First-principles data

Q: What does HSE06 ΔSCF on r²SCAN+rVV10 geometries give for a C atom (in C2H6Ga; bonded to 3 H and Ga; one of 2 alike) of reacted GaMe3 (split into C2H6Ga (on O) and CH3 (on Ga)) on amorphous InGaZnO4 with 6.9 OH per nm² (coverage 0.86 per nm²) (remark: not checked against measurements; one small patch, and a learned potential made the glass; the surface is metastable, as it has a lower form; other products may be lower)?
A: The C 1s CLS (ref.: C bonded to 3 H and Ga in GaMe3 gas) is -0.99 eV.

Task: estimate the r²SCAN ΔSCF on r²SCAN+rVV10 geometries result for a C atom (in C7H11HfN; bonded to H, 2 C and Hf; one of 5 alike) of the adsorbed product of the step O-H* + O-Hf(C5H5)(NMe2)2* → (O)2Hf(C5H5)(NMe2)* + HNMe2 (earlier: HfCp(NMe2)3 binds at O-H and loses NMe2 as HNMe2) on amorphous SiO<sub>2</sub> surface at a coverage of 4.1 OH per nm² (adsorption density 0.69 nm⁻²) (remark: not checked against measurements; one small patch, and a learned potential made the glass; the surface is metastable, as it has a lower form; the product may have lower forms).
Answer: ΔE<sub>B</sub>(C 1s) vs. C bonded to H, 2 C and Hf in HfCp(NMe2)3(g) 0.81 eV, initial-state part of the C 1s shift (relative to C bonded to H, 2 C and Hf in gaseous HfCp(NMe2)3) 1.22 eV and final-state (screening) part of the C 1s shift (relative to C bonded to H, 2 C and Hf in gaseous HfCp(NMe2)3) -0.41 eV

Q: What does HSE06 ΔSCF on r²SCAN+rVV10 geometries give for a C atom (in C3H9Si; bonded to 3 H and Si; one of 3 alike) of the adsorbed product of the step O-H* + SiMe3(NMe2) → O-SiMe3* + HNMe2 on OH-terminated anatase TiO<sub>2</sub>(001) (4.7 terminal OH nm⁻²) (adsorption density 0.78 nm⁻²) (remark: not checked against measurements; the real surface's full reconstruction is left out; the product may have lower forms)?
A: The ΔBE(C 1s) vs. C bonded to 3 H and 1 Si in Me3SiNMe2(g) is -0.50 eV.

Task: estimate the PBEsol ΔSCF on r²SCAN+rVV10 geometries result for a C atom (in C5H7O2; bonded to 3 H and C; one of 2 alike) of reacted acetylacetone (enol) (split into C5H7O2 (on N and Si) and H (on N)) on bare β-Si3N4(0001) (coverage 0.67 per nm²) (remark: not checked against measurements; the surface is metastable, as it has a lower form; other products may be lower).
Answer: C 1s binding energy shift relative to C bonded to 3 H and C in gas-phase Hacac (1.49 Å from its heavy neighbor) -1.09 eV

Task: estimate the PBEsol ΔSCF on r²SCAN+rVV10 geometries result for a C atom (in CH3; bonded to 3 H, and to 3 Ru of the surface; one of 2 alike) of reacted AlMe3 (split into CH3Al (on Ru) and 2 × CH3 (on Ru)) on bare Ru(0001) (coverage 0.99 per nm²) (remark: not checked against measurements; other products may be lower).
Answer: C 1s XPS chemical shift vs. gas-phase Al(CH3)3 (its C bonded to 3 H and Al), corrected by adding the work function of the surface without the adsorbate -0.07 eV

Q: What does r²SCAN ΔSCF on r²SCAN+rVV10 geometries give for a C atom (in C2H7HfO3; bonded to 3 H and O; one of 2 alike) of the adsorbed product of the step O-Hf(OMe)3* + H2O → O-Hf(OH)(OMe)2* + MeOH (earlier: Hf(OMe)4 monomer binds at O-H and loses OMe as MeOH) on hydroxylated (-111) surface of monoclinic HfO<sub>2</sub> with 2.3 terminal and 2.3 bridging OH groups per nm² (adsorption density 0.76 nm⁻²) (remark: not checked against measurements; the product may have lower forms)?
A: The shift in carbon 1s binding energy from that of C bonded to 3 H and O in vapor-phase hafnium tetramethoxide is -0.72 eV, the initial-state part of the C 1s shift (relative to C bonded to 3 H and O in gaseous Hf(OMe)4) is 0.52 eV and the final-state (screening) part of the C 1s shift (relative to C bonded to 3 H and O in gaseous Hf(OMe)4) is -1.24 eV.

Q: What does RPBE ΔSCF on r²SCAN+rVV10 geometries give for a C atom (in C8H23HfN4; bonded to 3 H and N; one of 7 alike) of reacted Hf(NMe2)4 (split into C8H23HfN4 (on W) and H (on W)) on pristine tungsten (110) substrate (adsorption density 0.88 nm⁻²) (remark: not checked against measurements; other products may be lower)?
A: The C 1s XPS chemical shift vs. C bonded to 3 H and N in tetrakis(dimethylamido)hafnium vapor with the work function of the adsorbate-free surface added is -0.56 eV.

Q: What does r²SCAN ΔSCF on r²SCAN+rVV10 geometries give for a C atom (bonded to H, O and 2 C) of intact adsorbed iPrOH on pristine copper (111) substrate (adsorption density 1.14 nm⁻²) (remark: not checked against measurements)?
A: The core-level C 1s binding-energy shift (relative to C bonded to H, O and 2 C in gaseous iPrOH, after adding the adsorbate-free surface's work function) is -0.96 eV, the initial-state part of the C 1s shift (relative to C bonded to H, O and 2 C in gaseous iPrOH, after adding the adsorbate-free surface's work function) is 1.30 eV and the final-state (screening) part of the C 1s shift (relative to C bonded to H, O and 2 C in gaseous iPrOH, after adding the adsorbate-free surface's work function) is -2.26 eV.

Task: estimate the r²SCAN ΔSCF on r²SCAN+rVV10 geometries result for a C atom (bonded to 3 H and C) of intact adsorbed Pt(MeCp)Me3 on bare Si(100), with buckled dimers (p(2×2)) (coverage 0.85 per nm²) (remark: not checked against measurements; partly dissociated, with a bond stretched by over 18%; at best metastable, as a reacted form is lower).
Answer: core-level C 1s binding-energy shift (relative to C bonded to 3 H and C in gaseous Pt(MeCp)Me3) -0.65 eV, initial-state part of the C 1s shift (relative to C bonded to 3 H and C in gaseous Pt(MeCp)Me3) 0.56 eV and final-state (screening) part of the C 1s shift (relative to C bonded to 3 H and C in gaseous Pt(MeCp)Me3) -1.21 eV

Q: What does r²SCAN ΔSCF on r²SCAN+rVV10 geometries give for a C atom (in C5H4; bonded to H and 2 C, and to Mo of the surface; one of 2 alike) of the adsorbed product of the step C5H5* → C5H4* + H* (earlier: Cp is adsorbed alone) on pristine molybdenum (110) substrate (adsorption density 0.89 nm⁻²) (remark: not checked against measurements; the product may have lower forms)?
A: The core-level C 1s binding-energy shift (relative to C bonded to H and 2 C in gaseous CpH, 1.35 and 1.46 Å from its heavy neighbours, after adding the adsorbate-free surface's work function) is -1.04 eV, the initial-state part of the C 1s shift (relative to C bonded to H and 2 C in gaseous CpH, 1.35 and 1.46 Å from its heavy neighbours, after adding the adsorbate-free surface's work function) is 2.02 eV and the final-state (screening) part of the C 1s shift (relative to C bonded to H and 2 C in gaseous CpH, 1.35 and 1.46 Å from its heavy neighbours, after adding the adsorbate-free surface's work function) is -3.06 eV.

Q: What does r²SCAN ΔSCF on r²SCAN+rVV10 geometries give for a C atom (bonded to 2 C and N) of intact adsorbed aniline on pristine MgO(100) (adsorption density 0.71 nm⁻²) (remark: not checked against measurements)?
A: The C 1s binding energy shift vs. C bound to N and 2 C in gaseous aniline is -0.32 eV, the initial-state part of the C 1s shift (relative to C bonded to N and 2 C in gaseous aniline) is 0.70 eV and the final-state (screening) part of the C 1s shift (relative to C bonded to N and 2 C in gaseous aniline) is -1.02 eV.

Task: estimate the HSE06 ΔSCF on r²SCAN+rVV10 geometries result for a C atom (in a molecule with no bond to the surface; bonded to 3 H and Si; C-Si 1.86 Å; one of 2 alike) of intact adsorbed SiMe3Cl on amorphous Al<sub>2</sub>O<sub>3</sub> surface at a coverage of 7.2 OH per nm² (adsorption density 0.90 nm⁻²) (remark: not checked against measurements; one small patch, and a learned potential made the glass; the surface is metastable, as it has a lower form; at best metastable, as a reacted form is lower).
Answer: C 1s binding energy shift relative to C bonded to 3 H and one Si in gas-phase SiMe3Cl -0.88 eV

Q: What does r²SCAN ΔSCF on HSE06 geometries give for a C atom (bonded to 4 Si at 1.87 to 1.92 Å; 0.7 Å into the 4H-SiC from the interface at the C face (000-1) of 4H-SiC) in a stack of polar-face SiO<sub>2</sub>/4H-SiC interface model 4 (remark: atoms' shifts narrowly missed their lab check; one small model of the interface)?
A: The ΔE<sub>B</sub>(C 1s) referenced to the average line position inside the 4H-SiC layer is 0.39 eV.

Task: estimate the r²SCAN ΔSCF result for a Cl<sub>O</sub>-C<sub>O</sub> pair in monoclinic zirconia (space group P2<sub>1</sub>/c, No. 14) (charge -1, on the O site with 4 Zr at 2.15 to 2.27 Å and the O site with 3 Zr at 2.05 to 2.16 Å, atom: C with 4 Zr at 2.14 to 2.19 Å and 2 O at 2.72 to 2.76 Å, part of the defect) (remark: such values missed their lab check; less sure, as charge may have moved towards the hole).
Answer: C 1s BE shift referenced to the C_i defect with charge +4 -11.56 eV and final-state contribution to the C 1s core-level shift relative to interstitial C in charge state +4 -1.67 eV

Task: estimate the PBEsol ΔSCF on r²SCAN+rVV10 geometries result for a C atom (in C8H21N2Si; bonded to 3 H and C; one of 6 alike) of reacted SiH2(NHtBu)2 (split into C8H21N2Si (on Co and Si) and H (on Co and Si)) on CoSi<sub>2</sub>(111) (bare, Si-Co-Si termination) (adsorption density 0.91 nm⁻²) (remark: not checked against measurements; other products may be lower).
Answer: core-level C 1s binding-energy shift (relative to C bonded to 3 H and C in gaseous SiH2(NHtBu)2, after adding the adsorbate-free surface's work function) -0.25 eV

Q: What does HSE06 ΔSCF on r²SCAN+rVV10 geometries give for a C atom (bonded to 3 H and Ga; one of 2 alike) of intact adsorbed GaMe3 on pristine AlN(10-10) (adsorption density 1.08 nm⁻²) (remark: not checked against measurements; partly dissociated, with a bond stretched by over 18%; at best metastable, as a reacted form is lower)?
A: The C 1s CLS (ref.: C bonded to 3 H and Ga in GaMe3 gas) is -1.17 eV.

Task: estimate the RPBE ΔSCF on r²SCAN+rVV10 geometries result for a C atom (bonded to H, 2 C and Hf) of intact adsorbed HfCp(NMe2)3 on bare RuAl(110) (coverage 1.00 per nm²) (remark: not checked against measurements; partly dissociated, with a bond stretched by over 18%; at best metastable, as a reacted form is lower).
Answer: core-level C 1s binding-energy shift (relative to C bonded to H, 2 C and Hf in gaseous HfCp(NMe2)3, after adding the adsorbate-free surface's work function) -1.67 eV

Task: estimate the r²SCAN ΔSCF on r²SCAN+rVV10 geometries result for a C atom (in C3H9Si; bonded to 3 H and Si; one of 3 alike) of the adsorbed product of the step SiMe3(NMe2) → SiMe3* + NMe2* on pristine palladium (111) substrate (adsorption density 0.95 nm⁻²) (remark: not checked against measurements; the product may have lower forms).
Answer: shift in carbon 1s binding energy, after adding the work function of the surface without adsorbate, from that of C bonded to 3 H and one Si in N,N-dimethyltrimethylsilylamine vapour -1.04 eV, initial-state contribution to the C 1s core-level shift relative to C bonded to 3 H and Si in gas-phase SiMe3(NMe2), with the work function of the adsorbate-free surface added 1.17 eV and C 1s XPS shift, final-state part (ref. C bonded to 3 H and 1 Si in SiMe3(NMe2) gas, Φ of adsorbate-free surface added) -2.21 eV

Q: What does RPBE ΔSCF on r²SCAN+rVV10 geometries give for a C atom (bonded to 3 H and N; one of 2 alike) of intact adsorbed HNMe2 on Ir(111) with a quarter monolayer of O adsorbed at fcc hollows in a (2×2) pattern (adsorption density 0.98 nm⁻²) (remark: not checked against measurements)?
A: The core-level C 1s binding-energy shift (relative to C bonded to 3 H and N in gaseous HNMe2, after adding the adsorbate-free surface's work function) is -0.60 eV.

Q: What does RPBE ΔSCF on r²SCAN+rVV10 geometries give for a C atom (in C3H8N; bonded to 3 H and C) of the adsorbed product of the step Hf(NEtMe)4 → Hf(NEtMe)3* + NEtMe* on pristine TiN(100) (adsorption density 0.86 nm⁻²) (remark: not checked against measurements; the product may have lower forms; the hole is probably overscreened in this small cell)?
A: The core-level C 1s binding-energy shift (relative to C bonded to 3 H and C in gaseous Hf(NEtMe)4, after adding the adsorbate-free surface's work function) is -1.67 eV.

Task: estimate the r²SCAN ΔSCF on r²SCAN+rVV10 geometries result for a C atom (bonded to 2 H, O and C) of intact adsorbed EtOH on bare Ge(100) p(2×2) surface with tilted dimers (adsorption density 0.78 nm⁻²) (remark: not checked against measurements; less sure, as electrons probably drifted into a level that the hole pulls down).
Answer: core-level C 1s binding-energy shift (relative to C bonded to 2 H, O and C in gaseous EtOH) -0.56 eV and final-state (screening) part of the C 1s shift (relative to C bonded to 2 H, O and C in gaseous EtOH) -2.14 eV

Q: What does r²SCAN ΔSCF on r²SCAN+rVV10 geometries give for a C atom (bonded to O and Co, and to 3 Rh of the surface; one of 2 alike) of intact adsorbed dicobalt hexacarbonyl tert-butylacetylene on pristine rhodium (111) substrate (adsorption density 1.01 nm⁻²) (remark: not checked against measurements; at best metastable, as a reacted form is lower)?
A: The core-level C 1s binding-energy shift (relative to C bonded to O and Co in gaseous CCTBA, after adding the adsorbate-free surface's work function) is -2.63 eV, the initial-state part of the C 1s shift (relative to C bonded to O and Co in gaseous CCTBA, after adding the adsorbate-free surface's work function) is 0.46 eV and the final-state (screening) part of the C 1s shift (relative to C bonded to O and Co in gaseous CCTBA, after adding the adsorbate-free surface's work function) is -3.09 eV.

Task: estimate the r²SCAN ΔSCF on r²SCAN+rVV10 geometries result for a C atom (in C5H3F6O2; bonded to H, O and 2 C) of reacted hexafluoroacetylacetone (enol) (turned into C5H3F6O2 (with H from the slab, on Si)) on Si0.5Ge0.5(100)-(2×1), with one H on each dimer atom (coverage 0.82 per nm²) (remark: not checked against measurements; one random arrangement of the alloy; other products may be lower).
Answer: chemical shift in C 1s binding energy against C bonded to O and 2 C in gaseous 1,1,1,5,5,5-hexafluoro-2,4-pentanedione (bonds of 1.23, 1.43 and 1.54 Å to heavy atoms) -2.49 eV, initial-state part of the C 1s shift (relative to C bonded to O and 2 C in gaseous Hhfac, 1.23, 1.43 and 1.54 Å from its heavy neighbours) -0.98 eV and final-state (screening) part of the C 1s shift (relative to C bonded to O and 2 C in gaseous Hhfac, 1.23, 1.43 and 1.54 Å from its heavy neighbours) -1.51 eV